Calculated properties

According to r²SCAN, ZnCN2 (I-42d) (at 300 K) has a lattice thermal conductivity along the a axis of 6.0 W m-1 K-1, a κph ∥ b of 6.0 W m-1 K-1 and a κ_lat (c axis) of 7.2 W m-1 K-1.